According to r2SCAN+rVV10, Ca3TeO6 (space group P21/c) has a formation energy of -2.7 eV per atom. At the r2SCAN meta-GGA level, Ga16Al15Si2As31 (space group P1) shows a formation energy of -0.5 eV per atom.